Calculated properties

Task: estimate the GGA-PBEsol result for the (11-20) surface of Ba2OS (R-3m) (6.2 Å film).
Answer: E_surf 0.68 J m⁻²